| formula | space group | case | method | remark | result |
|---|---|---|---|---|---|
| Al | No. 225 | iridium atoms randomly occupying aluminum lattice sites, c = 2.9/100 per lattice site | DFT-PBEsol | - | volumetric mass density 3.31 g/cm³; ΔV/V0 vs. the defect-free crystal with equal site count (uncertainty ≥ 0.5 percentage points) -1.7 % |
| wurtzite GaN with Ca on 12.5% of the cation sites and Ge on 12.5% of the cation sites | - | stress-free, one quasi-random Ga36Ca6Ge6N48 cell | r2SCAN+rVV10 | - | crystallographic density 5.581 g/cm³; effective polar phonon frequency normal to the c axis 514 cm^-1; effective polar phonon frequency along c 498 cm^-1 |
| amorphous Mo60N15O25 | - | melt-quenched | DFT-PBEsol | a learned potential made the glass | mass-to-volume ratio m/V 8.44 g/cm³ |
| amorphous solid Ir65Ti35 | - | structure obtained by quenching the liquid | DFT-PBEsol | a learned potential made the glass | mass-to-volume ratio m/V 15.7 g/cm³ |